Calculated properties

1. TiIn2 (I4/mmm): GGA-PBEsol mean Fermi velocity 3.818 10⁵ m/s, Drude plasma energy (mean over directions) 3.285 eV, Drude plasma energy (in the basal plane) 3.552 eV, Drude plasma energy (along c) 2.673 eV, resistivity times mean free path, ρλ (mean over directions) 23.27 10⁻¹⁶ Ω m², resistivity times mean free path, ρλ (in the basal plane) 21.37 10⁻¹⁶ Ω m²
2. SrCa3 (Pm-3m): GGA-PBEsol volume 43.2 Å³/atom